Computed values

formula, space group, case, theory, E_surf [J m⁻²]
Mg7InSn2, I4/mmm, "(100) surface, 4.8 Å film", DFT (PBEsol), 0.65